Calculated properties

compound, space group, system, theory, remark, S at carrier concentration 1e+18 cm⁻³ and T = 900 K [μV/K], S at carrier concentration 1e+19 cm⁻³ and T = 900 K [μV/K], S at carrier concentration 1e+20 cm⁻³ and T = 900 K [μV/K], S at carrier concentration 1e+21 cm⁻³ and T = 900 K [μV/K]
Ba2PtO3, Immm, electrons, r2SCAN with spin–orbit coupling, "The undoped crystal's own electrons and holes change the coefficient by 10 μV/K or more up to 10¹⁹ per cm³ at 600 K and up to 10²⁰ at 900 K, and the second set's often at heavier doping and lower temperature too. Those values hang on the gap, and on giving electrons and holes the same relaxation time. r2SCAN usually makes a gap too narrow. HSE06 gives these bands a gap of 1.71 eV", -231, -249, -277, -115